Si0.5Ge0.5(100), with OH on each dimer's Si and H on its Ge, on alternate sides of the row, recoil ejection of GeH from the surface, kick along the outward normal to the group GeH as a whole, which has 2 Ge-Ge and 1 Ge-Si bonds to the surface and whose Ge lies 2.09 Å below the highest atom, 1.22 nm² cell at 0 K, one trajectory after a recoil of 8.068 eV, the departing fragment being the kicked atoms with any ligands that hung on them, less any that have broken away / r²SCAN molecular dynamics / F_restore on the departing fragment, t = 11.8 fs 3.10 eV/Å / F_restore on the departing fragment, t = 23.8 fs 4.07 eV/Å / F_restore on the departing fragment, t = 38.8 fs 3.46 eV/Å / F_restore on the departing fragment, t = 57.61 fs 1.88 eV/Å / F_restore on the departing fragment, t = 81.94 fs 1.12 eV/Å / F_restore on the departing fragment, t = 108.11 fs 0.94 eV/Å
Mo3Al (Pm-3n), vacancy-mediated palladium diffusion, replacing molybdenum, with a molybdenum-site vacancy as its partner / r2SCAN / Bader charge on Pd at the saddle point -1.28 e / transition-state palladium magnetic moment 0 μB / relaxation volume ΔV_rel at the transition state -0.5 Å³ / shortest Pd-Mo interatomic distance at the saddle point 2.57 angstrom / shortest Pd-Al interatomic distance at the saddle point 2.59 angstrom
amorphous In2O3, O atom (bonded to 3 In; 3.96 Å from the defect) at interstitial H (charge -1; as H on metal; nearest metals In at 1.9 Å, In at 2.7 Å, In at 2.9 Å, In at 3.1 Å and In at 3.2 Å) / r2SCAN (remark: such values missed their lab check; a learned potential made the glass; usually not the lowest form at this charge) / ¹⁷O QCC (C_Q) 4.83 MHz / electric field gradient asymmetry parameter 0.75
reaction Ru(acac)2(CO)2(g) → Ru(s) + 6 CH2CO(g) + H2(g), acac: acetylacetonate / r²SCAN+rVV10//rev-vdW-DF2 (remark: this method missed its lab check, putting depositions too far uphill) / ΔE_elec of reaction 9.54 eV / ΔrG at 200 °C, pi = 1 bar for every gas 3.98 eV / ΔrG at 300 °C, pi = 1 bar for every gas 2.99 eV / ΔrG at 400 °C, pi = 1 bar for every gas 2.01 eV